Within the study of a defect (r²SCAN, along one configuration coordinate), Ni incorporated on the Cu sublattice (Ni_Cu) in VCu₃Se₂S₂ in Cmm2, orthorhombic is found to have a room-temperature width of the acceptor's emission band of 0.12 eV. A Zn interstitial defect (Znᵢ) in Ge₃Si in P-4m2, tetragonal was studied in the study of a defect in DD-RSH-CAM (with r²SCAN's lattice and size correction), where its defect's donor level by DD-RSH-CAM, below the conduction-band bottom equals 0.41 eV and its defect's deepest level by DD-RSH-CAM, from the nearer band edge equals 0.41 eV. Within r2SCAN, Li3ScO3 in R-3 is found to have a depth of the self-trapped hole's level of 1.67 eV and a hole self-trapping energy of 0.496 eV. Within r²SCAN+rVV10, a (11-20)-oriented Pd₂₀Sb₇ surface in R-3, rhombohedral is found to have a work function of 4.72 eV. Within r²SCAN+rVV10, Ag8NiSn3Te4S8 in Cm is found to have a volume of 25.6 Å³ per atom. Within r2SCAN, FeMn₄Ge in C2/m, monoclinic is found to have a shear modulus of 62 GPa and a Young's modulus of 153 GPa. Within r²SCAN+rVV10, HgMgO₂ in R-3m, rhombohedral is found to have a shear modulus of 27 GPa and a Young's modulus of 75 GPa. Within G₀W₀@r²SCAN (with r²SCAN's spin-orbit coupling added), SnNa₂O₂ in P-1, triclinic is found to have a calculated least direct gap by G0W0 with spin-orbit coupling of 3.01 eV and a calculated excess of the least direct gap over the band gap by G0W0 with spin-orbit coupling of 0.13 eV.